First-principles data

1. InGaZnO4 in a low-density amorphous state at 5.24 g/cm³, H atom (neighbours Zn at 1.54 Å (which has 3 O), In at 2.31 Å (6 O); nearest O at 2.47 and 2.55 Å) at an O vacancy with one H 4.1 Å away (charge 0; as H on metal; the missing O was bonded to 2 In and 1 Zn; the metals nearest to the vacant site are In at 1.8 Å, In at 1.9 Å, Zn at 2.2 Å, Zn at 2.5 Å and In at 3.5 Å): r2SCAN (remark: a learned potential made the glass; this form is never the stable one in HSE06) atomic s spin population ρs in the PAW sphere 0.003 electrons
2. diamond cubic Si (Fd-3m), Zn on Si's site next to interstitial Ni, charge -1, spin 1/2, about Cs symmetry, nucleus: Ni with 5 Si at 2.30 to 2.34 Å and 1 Zn at 2.38 Å, part of the defect and with the most spin: DD-PBE0 on HSE06 geometries (remark: transition-metal guests' couplings missed their lab check; much of the isotropic part may be the PAW potential's error; the orbital term is left out, and may be large) Fermi contact term for ⁶¹Ni 35.6 MHz